[r2SCAN-D4/SMD//B3LYP-D4 with 12 explicit outer waters] formation of [In(C6H15NO3)(H2O)3]³⁺ from [In(H2O)6]³⁺ and C6H15NO3 in aqueous solution with release of 3 H2O, ligand, in any protonation state: triethanolamine (remark: the same calculation in ωB97M-V/SMD missed its lab check; the method's mean absolute error on like measurements is 1.9 log units): lg K for complex formation at 25 °C = 6.3
[r2SCAN-D4/SMD//B3LYP-D4 with 12 explicit outer waters] [Ru(H2O)6]³⁺(aq) + C3H2O4²⁻(aq) ⇌ [Ru(C3H2O4)(H2O)4]⁺(aq) + 2 H2O, ligand, in any protonation state: malonate (remark: the same calculation in ωB97M-V/SMD missed its lab check; the method's mean absolute error on like measurements is 1.9 log units): lg K for complex formation at 25 °C = 14.5
[r2SCAN-D4/SMD//B3LYP-D4 with no outer waters] [Ni(H2O)6]²⁺ + C9H6NO⁻ = [Ni(C9H6NO)(H2O)4]⁺ + 2 H2O (aqueous), ligand, in any protonation state: 8-hydroxyquinolinate (remark: the same calculation in ωB97M-V/SMD missed its lab check; the method's mean absolute error on like measurements is 8.8 log units): lg K for complex formation at 25 °C = 19.1
[ωB97M-V/SMD//B3LYP-D4 with 12 explicit outer waters plus a DLPNO-CCSD(T) correction found without them] the aqueous equilibrium [InF4(H2O)2]⁻ + F⁻ ⇌ [InF5(H2O)]²⁻ + H2O (remark: the same calculation in ωB97M-V/SMD missed its lab check; the method's mean absolute error on like measurements is 2.3 log units): lg K for complex formation at 25 °C = 0.6
[ωB97M-V/SMD//B3LYP-D4 with 12 explicit outer waters plus a DLPNO-CCSD(T) correction found without them] ligand substitution in aqueous medium according to [Ga(HO2)2(H2O)4]⁺ + HO2⁻ → [Ga(HO2)3(H2O)2] + 2 H2O, ligand, in any protonation state: peroxide (remark: the same calculation in ωB97M-V/SMD missed its lab check; the method's mean absolute error on like measurements is 2.3 log units): lg K for complex formation at 25 °C = 4.3
[ωB97M-V/SMD//B3LYP-D4 with 12 explicit outer waters] [Co(H2O)6]³⁺ + C2H3N3 ⇌ [Co(C2H3N3)(H2O)5]³⁺ + H2O in water, ligand, in any protonation state: 1,2,4-triazole (remark: this method missed its lab check; the method's mean absolute error on like measurements is 1.8 log units): lg K for complex formation at 25 °C = 6.4, standard-state reaction Gibbs free energy (25 °C) = -36.8 kJ mol⁻¹
[ωB97M-V/C-PCM//B3LYP-D4 with no outer waters] ligand exchange reaction [Au(H2O)4]³⁺ + CH2N5⁻ → [Au(CH3N5)(OH)(H2O)2]²⁺ + H2O in water, ligand, in any protonation state: 5-aminotetrazolate (remark: the same calculation in ωB97M-V/SMD missed its lab check): lg K for complex formation at 25 °C = 55.6
[ωB97M-V/SMD//B3LYP-D4 with no outer waters] aqueous binding of C2H2O2S²⁻ to [Zn(H2O)6]²⁺ yielding [Zn(C2H2O2S)(H2O)4] + 2 H2O, ligand, in any protonation state: thioglycolate (remark: this method missed its lab check; the method's mean absolute error on like measurements is 8.1 log units): lg K for complex formation at 25 °C = 22.5, standard-state reaction Gibbs free energy (25 °C) = -128.5 kJ mol⁻¹
[ωB97M-V/SMD//B3LYP-D4 with 12 explicit outer waters plus a DLPNO-CCSD(T) correction found without them] ligand exchange reaction [Al(H2O)6]³⁺ + C6H5O⁻ → [Al(C6H5O)(H2O)5]²⁺ + H2O in water, ligand, in any protonation state: phenolate (remark: the same calculation in ωB97M-V/SMD missed its lab check; the method's mean absolute error on like measurements is 2.3 log units): lg K for complex formation at 25 °C = 4.0
[r2SCAN-D4/SMD//B3LYP-D4 with no outer waters] the aqueous equilibrium [Al(H2O)6]³⁺ + C3H5O3⁻ ⇌ [Al(C3H5O3)(H2O)4]²⁺ + 2 H2O, ligand, in any protonation state: L-lactate (remark: the same calculation in ωB97M-V/SMD missed its lab check; the method's mean absolute error on like measurements is 8.8 log units): lg K for complex formation at 25 °C = 11.7
[PBE0-D3(BJ)/SMD//B3LYP-D4 with no outer waters] F⁻ binding to [Fe(H2O)6]³⁺ in water to give [FeF(H2O)5]²⁺ and H2O (remark: the same calculation in ωB97M-V/SMD missed its lab check; the method's mean absolute error on like measurements is 8.8 log units): lg K for complex formation at 25 °C = 25.4
[LC-ωPBE-D3(BJ)/SMD//B3LYP-D4 with no outer waters] the aqueous equilibrium [Co(NH3)4(H2O)2]³⁺ + NH3 ⇌ [Co(NH3)5(H2O)]³⁺ + H2O (remark: the same calculation in ωB97M-V/SMD missed its lab check; the method's mean absolute error on like measurements is 8.8 log units): lg K for complex formation at 25 °C = 10.0
[DLPNO-CCSD(T)/CBS//B3LYP-D4 plus ωB97M-V/SMD solvation with no outer waters] ligand substitution in aqueous medium according to [Cu(H2O)4]⁺ + C2H2N3⁻ → [Cu(C2H3N3)(OH)] + 3 H2O, ligand, in any protonation state: 1,2,4-triazole (remark: the same calculation in ωB97M-V/SMD missed its lab check; the method's mean absolute error on like measurements is 9.5 log units): lg K for complex formation at 25 °C = 17.2
[LC-ωPBE-D3(BJ)/SMD//B3LYP-D4 with no outer waters] complex formation step [CoCl5(H2O)]²⁻ + Cl⁻ ⇄ [CoCl6]³⁻ + H2O in aqueous medium (remark: the same calculation in ωB97M-V/SMD missed its lab check; the method's mean absolute error on like measurements is 8.8 log units; a closed shell was kept, though an open one is lower; a species may have a lower form): lg K for complex formation at 25 °C = -6.5
[DLPNO-CCSD(T)/CBS//B3LYP-D4 plus ωB97M-V/SMD solvation with no outer waters] aqueous-phase conversion of [Ga(H2O)6]³⁺ to [Ga(C2H3O3)(H2O)4]²⁺ by uptake of C2H3O3⁻ and loss of 2 H2O, ligand, in any protonation state: glycolate (remark: the same calculation in ωB97M-V/SMD missed its lab check; the method's mean absolute error on like measurements is 9.5 log units): lg K for complex formation at 25 °C = 14.3
[LC-ωPBE-D3(BJ)/SMD//B3LYP-D4 with no outer waters] aqueous equilibrium [ZnF3(H2O)2]⁻ + F⁻ ⇌ [ZnF4]²⁻ + 2 H2O (remark: the same calculation in ωB97M-V/SMD missed its lab check; the method's mean absolute error on like measurements is 8.8 log units): lg K for complex formation at 25 °C = 12.0
[PBE0-D3(BJ)/SMD//B3LYP-D4 with 12 explicit outer waters] ligand exchange reaction [Fe(H2O)6]³⁺ + CN⁻ → [Fe(CN)(H2O)5]²⁺ + H2O in water, ligand, in any protonation state: cyanide (remark: the same calculation in ωB97M-V/SMD missed its lab check; the method's mean absolute error on like measurements is 2.2 log units; a structure keeps a stray imaginary mode): lg K for complex formation at 25 °C = 7.0
[PBE0-D3(BJ)/SMD//B3LYP-D4 with 12 explicit outer waters] [Sc(H2O)7]³⁺(aq) + C3H2O4²⁻(aq) ⇌ [Sc(C3H2O4)(H2O)4]⁺(aq) + 3 H2O, ligand, in any protonation state: malonate (remark: the same calculation in ωB97M-V/SMD missed its lab check; the method's mean absolute error on like measurements is 2.2 log units): lg K for complex formation at 25 °C = 16.2
[r2SCAN-D4/SMD//B3LYP-D4 with no outer waters] [Bi(H2O)8]³⁺ + NH3 ⇌ [Bi(NH3)(H2O)7]³⁺ + H2O in water (remark: the same calculation in ωB97M-V/SMD missed its lab check; the method's mean absolute error on like measurements is 8.8 log units): lg K for complex formation at 25 °C = 4.8
[PBE0-D3(BJ)/SMD//B3LYP-D4 with 12 explicit outer waters] aqueous complexation reaction [Fe(H2O)6]2+ + C3H4N2 = [Fe(C3H4N2)(H2O)5]2+ + H2O, ligand, in any protonation state: pyrazole (remark: the same calculation in ωB97M-V/SMD missed its lab check; the method's mean absolute error on like measurements is 2.2 log units): lg K for complex formation at 25 °C = 3.0
[PBE0-D3(BJ)/SMD//B3LYP-D4 with 12 explicit outer waters] displacement of 2 H2O from aqueous [Co(C3H2O4)(H2O)4] by C3H2O4²⁻ to form [Co(C3H2O4)2(H2O)2]²⁻, ligand, in any protonation state: malonate (remark: the same calculation in ωB97M-V/SMD missed its lab check; the method's mean absolute error on like measurements is 2.2 log units): lg K for complex formation at 25 °C = 4.3
[ωB97M-V/SMD//B3LYP-D4 with 12 explicit outer waters] conversion of aqueous [Co(H2O)6]²⁺ to [Co(C4H4NO2)(H2O)5]⁺ by uptake of C4H4NO2⁻ and loss of H2O, ligand, in any protonation state: succinimidate (remark: this method missed its lab check; the method's mean absolute error on like measurements is 1.8 log units; a structure keeps a stray imaginary mode): lg K for complex formation at 25 °C = 7.4, standard-state reaction Gibbs free energy (25 °C) = -42.4 kJ mol⁻¹
[LC-ωPBE-D3(BJ)/SMD//B3LYP-D4 with no outer waters] substitution of H2O in [Zn(H2O)6]²⁺ by Cl⁻ to give [ZnCl(H2O)5]⁺ in water (remark: the same calculation in ωB97M-V/SMD missed its lab check; the method's mean absolute error on like measurements is 8.8 log units): lg K for complex formation at 25 °C = 8.7
[ωB97M-V/SMD//B3LYP-D4 with no outer waters] [Fe(H2O)6]³⁺ + NH2OH ⇌ [Fe(NH2OH)(H2O)5]³⁺ + H2O in water, ligand, in any protonation state: hydroxylamine (remark: this method missed its lab check; the method's mean absolute error on like measurements is 8.1 log units): lg K for complex formation at 25 °C = 7.6, standard-state reaction Gibbs free energy (25 °C) = -43.6 kJ mol⁻¹